Simulation summary

vacuum-separated ZrO$_2$ ($\bar{1}$11) slab containing 5 cation layers and constructed from the monoclinic structure (space group P21/c), each surface carrying 1 added NH$_3$ per 44 Å²
functional: r2SCAN+rVV10
remark: not checked against measurements
bond length averaged over cation layer 1 as counted from each of the two surfaces: 2.141 Å
bond length averaged over cation layer 2 as counted from each of the two surfaces: 2.144 Å
bond length averaged over cation layer 3 as counted from each of the two surfaces: 2.144 Å

substrate-free Hf$_{0.5}$Zr$_{0.5}$O$_2$ film with a thickness of 5 cation layers, cut parallel to the (111) plane of the polar Pca21 crystal, spontaneous polarization along c, Hf and Zr on alternating atomic planes, positive surface decorated with F⁻ and negative surface with H⁺, each at 1 per 45 Å²
functional: r2SCAN+rVV10
remark: not checked against measurements
mean cation–anion bond length in cation layer 1 (numbered from the positively polarized face): 2.125 Å
mean cation–anion bond length in cation layer 2 (numbered from the positively polarized face): 2.139 Å
mean cation–anion bond length in cation layer 3 (numbered from the positively polarized face): 2.140 Å
mean cation–anion bond length in cation layer 4 (numbered from the positively polarized face): 2.139 Å
mean cation–anion bond length in cation layer 5 (numbered from the positively polarized face): 2.119 Å

substrate-free HfO$_2$ film with a thickness of 6 cation layers, cut parallel to the (001) plane of the polar Pca21 crystal, polar axis [001], 1 × (O → NH) per side per 26 Å², surfaces named by the polarization before relaxation
functional: r2SCAN+rVV10
remark: not checked against measurements; the film left that phase as it relaxed, and what it became depends on the search
mean cation–anion bond length in cation layer 1 (numbered from the positively polarized face): 2.073 Å
mean cation–anion bond length in cation layer 2 (numbered from the positively polarized face): 2.116 Å
mean cation–anion bond length in cation layer 3 (numbered from the positively polarized face): 2.120 Å
mean cation–anion bond length in cation layer 4 (numbered from the positively polarized face): 2.120 Å
mean cation–anion bond length in cation layer 5 (numbered from the positively polarized face): 2.116 Å
mean cation–anion bond length in cation layer 6 (numbered from the positively polarized face): 2.073 Å

unsupported 4-cation-layer slab model of the brookite TiO$_2$ (111) surface, hkl relative to a 9.2 Å × 5.4 Å × 5.1 Å cell, unpassivated
functional: r2SCAN+rVV10
remark: not checked against measurements
bond length averaged over cation layer 1 as counted from each of the two surfaces: 1.899 Å
bond length averaged over cation layer 2 as counted from each of the two surfaces: 1.940 Å